First-principles data

germanium (space group Fd-3m) substitutionally doped with vanadium to 3.4×10²⁰ atoms/cm³ (0.781 atomic percent), periodic neutral impurities, r2SCAN lattice of the undoped host, spin-orbit coupling neglected, conduction band minimum taken at the L point by DFT (r2SCAN) (remark: not checked against measurements) → V contribution to the conduction band minimum 0.2 %, spin splitting at the bottom of the conduction band (E_minority − E_majority) 0.003 eV